- HfCuO3 (P-1, no. 2): DFT (r2SCAN) magnetic moment 0.05 μB/atom